We ran HSE on RaBiCuS3 (P4/nmm) and found that its calculated smallest valence-to-conduction band separation at the same k-point is 0.65 eV.

When orthorhombic Co3MnCa2Si4 (C222, #21) is calculated with r²SCAN, the bulk modulus B is 110 GPa.